DFT results

## I2Pb3S3Sn (P3m1)
r²SCAN+rVV10, averaged at 300 K results
⟨mh*⟩: 0.25 m₀

## CrKTe (P4/nmm)
r²SCAN+rVV10, averaged at 300 K results
⟨mh*⟩: 1.01 m₀